Within HSE06, Si on Hf's site next to Ta on Hf's site in HfO2 in Pca21 (in its lowest form at each charge) (remark: it may have changed its form; not checked against measurements) is found to have a formation energy at -2% (001) biaxial strain relative to the unstrained crystal, charge state +1, Fermi level at the valence band maximum of -227 meV.

Vanadium on the Si site adjacent to a C self-interstitial in 4H-SiC in P6_3mc (most favourable atomic arrangement for each defect charge) was studied in HSE06 (remark: a charge isn't stable at this strain; not checked against measurements), where its formation enthalpy change of the defect in charge state 0 with -2% equibiaxial strain in the (001) plane equals 977 meV.